## hcp Cu(101̄0), film 10.9 angstroms in thickness
LDA results
E_vac − E_F: 5.03 eV
experiment: Cu (phase not stated): work function = 4.48 eV (mean of literature values, surface cleanliness less certain)

## HfSn₂S₆ (#12)
LDA results
remark: doubtful: the gap is so narrow that the bands may be inverted
harmonic average of the effective mass of holes over crystal directions: 0.444 m_0

## Pd₄Te₅S₃ (#146)
PW91 results
mean density of states in a window of roughly ±0.4 eV centred on E_F: 0.571 states/eV per atom

## Na2CdSnTe4 (I-42m)
LDA results
remark: doubtful: it includes the strain energy of another functional's geometry
formation energy per atom: -0.48 eV atom⁻¹

## PtCoO₂ delafossite(112̄0), film 4.2 angstroms in thickness
PBE results
mean density of states in a window of roughly ±0.2 eV centred on E_F: 0.808 states/eV per atom

## CoMn(110) (#221), film 6.0 angstroms in thickness
PBEsol results
calculated energy gap: 0.00 eV

## hcp Ru(0001) (#194), film 4.3 angstroms in thickness
PBEsol results
mean density of states in a window of roughly ±0.2 eV centred on E_F: 1.310 states/eV per atom

## 3R-MoSSe (#160), ultrathin sheet, thickness 1 layer
LDA results
remark: doubtful
ionization energy: 6.13 eV

## γ-CuBr (F-43m), (110) surface, 12.1 Å film
PBE results
⟨d_NN⟩: 2.376 Å
height difference between the highest and lowest nuclei in the film: 11.90 Å
shortest interatomic distance d_min: 2.346 Å

## PbCdTe₂ (#166), neutral Cd vacancy (V(Cd)), 28-atom supercell, referenced to the pure elements
AM05 results
remark: doubtful: it includes the strain energy of another functional's geometry
formation enthalpy: 1.17 eV

## Nb2AsP (Imm2), (010) surface, 8.5 Å film
PBEsol results
surface energy: 2.79 J/m²

## portlandite CaH₂O₂, ultrathin sheet, 3 monolayers
r2SCAN+D3(BJ) results
cleavage energy E_cl: 0.53 J/m²

## NaLiSb₂Se₄(010) (#8), film 8.6 angstroms in thickness
PBEsol results
ionization energy: 4.91 eV

## rutile TiO2 (P42/mnm), (100) surface, 9.2 Å film
PBEsol results
⟨d_NN⟩: 1.842 Å
height difference between the highest and lowest nuclei in the film: 8.784 Å
shortest interatomic distance d_min: 1.822 Å

## NbReSi₄(100) (#12), film 15.9 angstroms in thickness
PBE results
surface energy: 1.93 J/m²

## MgCdZnO₃ (#164), Ga incorporated on the Cd sublattice (Ga(Cd)), 25% Ga-doped
PBE results
calculated energy separation between the highest filled and lowest empty states: 0.000 eV

## CoCu (R-3m), (11-20) surface, 7.4 Å film
PBEsol results
E_vac − E_F: 4.47 eV

## MgHgS₂ (#115), neutral Mg self-interstitial (Mgᵢ), 32 atoms per supercell
PBE results
maximum host-atom displacement: 0.627 Å

## E-phase TiNiSi(100), film 12.3 angstroms in thickness
LDA results
mean density of states in a window of roughly ±0.2 eV centred on E_F: 0.624 states/eV per atom

## K₂Bi₃Pb (#166)
r²SCAN results
ρ: 7.021 g/cc
⟨d_NN⟩: 3.528 Å
lattice parameter a: 6.797 Å
cell length c: 16.18 Å
mean nearest-neighbour (NN) distance of bismuth for a coordination number of 6: 3.377 Å
mean nearest-neighbour (NN) distance of lead for a coordination number of 6: 3.335 Å

## MoP₂(100) (#12), film 3.7 angstroms in thickness
PBE results
remark: doubtful: it includes the strain energy of another functional's geometry
surface energy: 1.50 J/m²

## HfTe₂ (#164)
optB88-vdW results
mean density of states in a window of roughly ±0.2 eV centred on E_F: 0.153 states/eV per atom
mean Fermi speed: 3.675 10⁵ m/s

## 4H-SnS2 (P63mc), sheet, 5 layers
PBE+D3(BJ) results
remark: doubtful
CBM depth below vacuum: 5.35 eV
experiment: SnS2 (P-3m1): electron affinity = 4.2 eV

## AuCu2Sn3 (C2/m), (110) surface, 8.2 Å film
PBEsol results
surface energy: 0.92 J/m²

## HfSi2 (C2/c), Al substituting for Si (next to 4 Hf and 4 Si), 1 in 20
PBEsol results
mean density of states in a window of roughly ±0.4 eV centred on E_F: 0.223 states/eV per atom

## Ba₄Zn₂Bi₃Sb (#8)
PBE results
energy relative to the composition-weighted average of Ba₂ZnBi₂ and Ba₂ZnSb₂ in their Ibam forms: 1.283 meV/atom

## LiAg₂Cd (#225)
PET-MAD-S 1.6 (machine-learned potential) results
atomic volume: 17.5 Å3/atom

## In₃Ga₂AlN₆ (#8)
PET-OMAD-S (machine-learned potential) results
bulk modulus: 156 GPa

## LaScSb₂O₆ (#160)
LDA results
remark: doubtful: it includes the strain energy of another functional's geometry
formation energy per atom: -2.56 eV atom⁻¹

## half-Heusler HfNiSi
PBEsol results
calculated energy gap: 0.71 eV

## W2Re (Fmmm), (001) surface, 19.8 Å film
PBEsol results
Fermi-level density of states: 0.850 states/eV per atom

## RuNiAl2 (P4/mmm), (110) surface, 6.3 Å film
PBEsol results
E_vac − E_F: 4.86 eV